First-principles data

surface reaction TaF<sub>5</sub>_ad → TaF<sub>4</sub>_ad + F_ad on Al-terminated Al<sub>3</sub>Ta(110) in the presence of 2.9 coadsorbed I per nm², A = 1.4 nm² | rev-vdW-DF2 | stretched Ta-F bond length in the TS geometry (bond breaking) 2.40 Å | ν‡ (magnitude of the imaginary frequency, fixed slab) 65 1/cm | net Bader charge of the adsorbate at the transition state -2.30 e | ZPE correction to the forward barrier -0.01 eV